DFT results

Formula  Symmetry  System  Method  Remark  Result
AgF  P63/mmc  (10-10) surface, 7.9 Å film  LDA  doubtful: it includes the strain energy of another functional's geometry  γ_surf 0.49 J m-2
MgPdF4  Cmmm  (010) surface plane, d_slab = 6.7 Å  HSE06  doubtful  CBM depth below vacuum 7.23 eV